DFT results

Compound  Space group  Case  Theory  Remark  Result
diamond cubic silicon  -  tellurium on a lattice site neighboring an oxygen interstitial defect, q = +1, S = 1/2, approximate Cs symmetry  PBEsol on HSE06 geometries  probably depends on the cell's size  net spin on all the O atoms 0.01 electrons; net spin on all the Si atoms 0.97 electrons; net spin on all the Te atoms 0.03 electrons
tetragonal rutile tin dioxide  -  technetium replacing tin, charge +1, S = 1, approximately C2h symmetry  HSE06  -  net spin on all the O atoms 0.33 electrons; net spin on all the Sn atoms 0.06 electrons; net spin on all the Tc atoms 1.61 electrons
tetragonal SrTiO3  I4/mcm  Os on Ti's site, charge +1, spin 3/2, about C1 symmetry  PBEsol on HSE06 geometries  some of the distortion may be the host's own  net spin on all the O atoms 1.11 electrons; net spin on all the Os atoms 1.60 electrons; net spin on all the Sr atoms 0.04 electrons; net spin on all the Ti atoms 0.25 electrons
monoclinic zirconia  P2_1/c  palladium replacing zirconium, q = -3, S = 1/2, approximately C1 symmetry  DD-PBE0 on HSE06 geometries  -  net spin on all the O atoms 0.21 electrons; net spin on all the Pd atoms 0.75 electrons; net spin on all the Zr atoms 0.03 electrons
ZrSiO4  I41/amd  P on Si's site next to a vacancy of Si, charge 0, spin 1/2, about Cs symmetry  HSE06  -  net spin on all the O atoms 1.02 electrons; net spin on all the P atoms 0.00 electrons; net spin on all the Si atoms 0.00 electrons; net spin on all the Zr atoms -0.02 electrons